Relaxed structures from a DFT study of the aqueous cleavage of the Sn-O bond of Sn(OH)-OSnOH (a cluster model of SnO) by acid hydrolysis with H3O⁺; 3 further explicit waters, hydrolysis

They can include metastable forms and fragments. Learned potentials proposed many of the starting structures.

The reactants' complex (11 H, 7 O and 2 Sn atoms, charge +1, singlet), relaxed in B3LYP-D4 in a continuum of water:
20
pbc="F F F"
O -1.388 1.198 0.596
Sn -2.085 -0.529 1.63
O -2.183 -1.552 -0.29
Sn -0.844 -1.808 -2.004
O 2.125 1.043 -1.231
O 0.735 -2.12 -0.639
O -0.436 0.382 -1.695
O 0.108 -1.113 1.623
O 1.183 1.409 1.318
H -0.848 0.753 -0.848
H 1.936 1.272 -0.289
H 1.063 -3.034 -0.639
H 0.392 -1.565 0.743
H -2.997 -2.077 -0.379
H -2.025 1.931 0.607
H 0.535 0.613 -1.632
H 0.669 -0.303 1.688
H 2.411 1.873 -1.642
H 1.425 2.066 1.987
H 0.225 1.562 1.098

The products' complex (11 H, 7 O and 2 Sn atoms, charge +1, singlet), relaxed in B3LYP-D4 in a continuum of water:
20
pbc="F F F"
O -1.818 0.391 0.986
Sn -0.967 2.271 0.594
O -0.138 1.356 -1.15
Sn 1.283 -2.218 0.372
O 1.071 -1.002 2.062
O 1.776 -0.313 -0.778
O -0.851 -1.746 0.01
O 0.831 1.536 1.83
O -1.233 -0.755 -2.444
H -2.306 0.346 1.823
H 1.702 -1.235 2.762
H 2.158 -0.488 -1.654
H 1.018 0.369 -0.92
H 0.17 2.032 -1.774
H -1.22 -0.91 0.491
H -1.043 -1.553 -0.952
H 1.689 1.901 1.559
H 0.951 0.519 1.911
H -2.161 -0.604 -2.675
H -0.912 0.102 -2.055
